Mg4PdAg2Sn [R-3m]; SG4; near-Fermi-level density of states (DOS, window half-width ≈ 0.4 eV): 0.294 states/eV per atom
A15 Nb3Pt, Ca dopant on a Pt site (Ca_Pt), 1 out of 8; DFT-HSE06; near-Fermi-level density of states (DOS, window half-width ≈ 0.4 eV): 0.756 states/eV per atom
A15 V3Ge [Pm-3n], Lu dopant on a vanadium site (Lu_V), 1 out of 24; DFT-PBEsol; near-Fermi-level density of states (DOS, window half-width ≈ 0.4 eV): 1.202 states/eV per atom
ZrNb2VN4 [Pmm2], Sb dopant on a Nb site (Sb_Nb) (site 1 of 2), doped with 25% antimony; DFT-HSE06; near-Fermi-level density of states (DOS, window half-width ≈ 0.4 eV): 0.249 states/eV per atom
Y8CSe3S4 [R-3m], La substituting for Y (next to 3 S and 3 Se), 1 in 16; r2SCAN+D3(BJ)-ATM; near-Fermi-level density of states (DOS, window half-width ≈ 0.4 eV): 0.337 states/eV per atom
SrZn2Al6 [P4/mmm], Ca dopant on a Sr site (Ca_Sr), 1 out of 4; r2SCAN+SOC (remark: doubtful); near-Fermi-level density of states (DOS, window half-width ≈ 0.4 eV): 0.376 states/eV per atom
Zr10AlSnSb4 [I422], Cd substituting for Sb, 25% Cd; DFT-r2SCAN; near-Fermi-level density of states (DOS, window half-width ≈ 0.4 eV): 0.777 states/eV per atom
TiPt2SSe5 [P3m1], neutral Se vacancy (V_Se) (site 2 of 5), 36-site supercell; GFN1-xTB (tight binding) (remark: doubtful: it relaxed to a cell whose proportions differ from the given one's by over 8%); near-Fermi-level density of states (DOS, window half-width ≈ 0.4 eV): 0.983 states/eV per atom
Ag3AsO4 [P-43n], W dopant on an As site (W_As), 1 out of 4; MS-PBEl; near-Fermi-level density of states (DOS, window half-width ≈ 0.4 eV): 0.053 states/eV per atom
Ti2GaC MAX phase, W dopant on a Ga site (W_Ga), 1 out of 8; DFT-HSE06; near-Fermi-level density of states (DOS, window half-width ≈ 0.4 eV): 0.391 states/eV per atom
TiCoSi [P-62m]; r2SCAN+rVV10; near-Fermi-level density of states (DOS, window half-width ≈ 0.4 eV): 0.623 states/eV per atom
RuSn2 [I4/mcm], Sr substituting for Ru, 1 in 8; DFT-HSE06; near-Fermi-level density of states (DOS, window half-width ≈ 0.4 eV): 0.359 states/eV per atom
MgHfNiZn [F-43m], In dopant on a Mg site (In_Mg), 1 out of 8; optB86b-vdW; near-Fermi-level density of states (DOS, window half-width ≈ 0.4 eV): 0.491 states/eV per atom
TaMoSi2C4 [P3m1]; DFT-PBEsol; near-Fermi-level density of states (DOS, window half-width ≈ 0.4 eV): 0.378 states/eV per atom
Sc2Pd2Ge [C2/c]; DFT-HSE06; near-Fermi-level density of states (DOS, window half-width ≈ 0.4 eV): 0.366 states/eV per atom
Cu3Al [Pmmn], Ga substituting for Cu (site 1 of 2), 1 in 24; DFT-HSE06; near-Fermi-level density of states (DOS, window half-width ≈ 0.4 eV): 0.248 states/eV per atom
Mo2V2S5Se3 [P1], Sb dopant on a Mo site (Sb_Mo) (next to 3 S and 3 Se), 1 out of 4; r2SCAN+D3(BJ) (remark: doubtful: a missing or small moment may come from starting with too little spin, or none); near-Fermi-level density of states (DOS, window half-width ≈ 0.4 eV): 0.495 states/eV per atom
Sr2Ti2As2OF2 [I4/mmm], Mn dopant on a Ti site (Mn_Ti), doped with 25% manganese; DFT (LDA); near-Fermi-level density of states (DOS, window half-width ≈ 0.4 eV): 0.376 states/eV per atom; electron spin polarization in an energy window around E_F: -9.25 %; net spin magnetisation per cell: 2.466 μB; largest on-site spin moment: 2.517 μB
Y2ZrPd9 [P4/mmm], Pt dopant on a Pd site (Pt_Pd) (site 4 of 4), 1 out of 18; DFT-HSE06; near-Fermi-level density of states (DOS, window half-width ≈ 0.4 eV): 0.213 states/eV per atom
D019 Ni3Al, neutral Ni vacancy (V_Ni), 24-site supercell; DFT-r2SCAN; near-Fermi-level density of states (DOS, window half-width ≈ 0.4 eV): 0.755 states/eV per atom; electron spin polarization in an energy window around E_F: -39.07 %; largest on-site spin moment: 0.331 μB
HgGeTe [P3m1], neutral Ge vacancy (V_Ge), 27-site supercell; DFT-HSE06; near-Fermi-level density of states (DOS, window half-width ≈ 0.4 eV): 0.231 states/eV per atom
ScTeS [Cmcm], I dopant on a Te site (I_Te), 1 out of 12; DFT-r2SCAN; near-Fermi-level density of states (DOS, window half-width ≈ 0.4 eV): 0.295 states/eV per atom
MnAgAl2 [P4/mmm], neutral Mn vacancy (V_Mn), 32-site supercell; r2SCAN+rVV10; near-Fermi-level density of states (DOS, window half-width ≈ 0.4 eV): 0.331 states/eV per atom; electron spin polarization in an energy window around E_F: -9.17 %; net spin magnetisation per cell: 19.41 μB; largest on-site spin moment: 3.052 μB
Zr2V3Ir [P63/mmc], Hf dopant on a Zr site (Hf_Zr), doped with 8.33% hafnium; DFT-HSE06; near-Fermi-level density of states (DOS, window half-width ≈ 0.4 eV): 0.613 states/eV per atom
NbGe2 [P3212], V substituting for Nb, 1 in 9; DFT-r2SCAN; near-Fermi-level density of states (DOS, window half-width ≈ 0.4 eV): 0.351 states/eV per atom
Ba2Zn4In3Sn [P-4m2]; DFT-PBEsol; near-Fermi-level density of states (DOS, window half-width ≈ 0.4 eV): 0.412 states/eV per atom
Nb2Fe [I4/mmm]; HISS; near-Fermi-level density of states (DOS, window half-width ≈ 0.4 eV): 0.412 states/eV per atom; electron spin polarization in an energy window around E_F: 13.65 %; largest on-site spin moment: 2.606 μB
Sc5SbTe4 [I4/m], Se dopant on a Te site (Se_Te), 1 out of 12; BEEF-vdW; near-Fermi-level density of states (DOS, window half-width ≈ 0.4 eV): 0.731 states/eV per atom
ScCoBN [P4/nmm], Bi dopant on a Sc site (Bi_Sc), 1 out of 8; DFT-r2SCAN; near-Fermi-level density of states (DOS, window half-width ≈ 0.4 eV): 0.315 states/eV per atom
HfCoIn5 [P4/mmm], neutral In vacancy (V_In) (11-fold site), 28-site supercell; r2SCAN-L; near-Fermi-level density of states (DOS, window half-width ≈ 0.4 eV): 0.452 states/eV per atom
Mg4Ag5Bi [P4/mmm], Sb dopant on a Bi site (Sb_Bi), 1 out of 4; DFT-HSE06 (remark: doubtful); near-Fermi-level density of states (DOS, window half-width ≈ 0.4 eV): 0.224 states/eV per atom
Mg4Ni2PdCu [C2/m]; HSE12; near-Fermi-level density of states (DOS, window half-width ≈ 0.4 eV): 0.335 states/eV per atom